DFT results

| crystal | space group | method | remark | result |
|---|---|---|---|---|
| tetragonal Sr₄SbBiO | I4mm | DFT (PBEsol) | - | hole conductivity effective mass (directional harmonic mean) 0.233 mₑ; Hill shear modulus 26.61 GPa; E_VRH 65.33 GPa; elastic modulus C11 85.76 GPa; elastic modulus C12 22.92 GPa |
| trigonal MgPbSnS₃ | P3m1 | EV93 | - | hole conductivity effective mass (directional harmonic mean) 0.265 mₑ |
| BeCuGaSe3 | Cm | PBEsol+D3(BJ) | doubtful | hole conductivity effective mass (directional harmonic mean) 0.305 mₑ |
| MgZnSe2 | P3m1 | DFT (PBEsol) | - | hole conductivity effective mass (directional harmonic mean) 0.344 mₑ; Hill shear modulus 19.20 GPa; E_VRH 51.60 GPa; elastic modulus C11 82.42 GPa; elastic modulus C12 43.37 GPa |
| trigonal Cd₆SSe₄Te | P3m1 | r²SCAN+rVV10 | - | hole conductivity effective mass (directional harmonic mean) 0.302 mₑ |
| Al8AsN7 | F-43m | r2SCAN meta-GGA | - | hole conductivity effective mass (directional harmonic mean) 0.481 mₑ; frequency of the highest optical mode at Γ in the computed cell 680.3 cm^-1; mixing enthalpy with respect to F4̄3m AlAs and F4̄3m AlN 268.5 meV/atom |
| rhombohedral CdHg₃ZnS₅ | R3m | r2SCAN meta-GGA | - | hole conductivity effective mass (directional harmonic mean) 0.155 mₑ |
| HfSn3SSe7 | P3m1 | HLE17 | - | hole conductivity effective mass (directional harmonic mean) 0.360 mₑ |
| rhombohedral B₄NP₂As | R3m | MGGAC | - | hole conductivity effective mass (directional harmonic mean) 0.308 mₑ |
| rhombohedral Ag₃TaS₃Te | R3m | BEEF-vdW | - | hole conductivity effective mass (directional harmonic mean) 0.778 mₑ |
| triclinic MgCdPbSiPAs₃ | P1 | TASK | - | hole conductivity effective mass (directional harmonic mean) 0.209 mₑ |
| orthorhombic MgGeAsP | I2₁2₁2₁ | DFT (PBEsol) | - | hole conductivity effective mass (directional harmonic mean) 0.209 mₑ; Hill shear modulus 27.41 GPa; E_VRH 71.68 GPa; frequency of the highest optical mode at Γ in the computed cell 362.5 cm^-1; mixing enthalpy with respect to I4̄2d MgGeP₂ and I4̄2d MgGeAs₂ 3.925 meV/atom; Poisson's ratio (Voigt–Reuss–Hill average) 0.308 |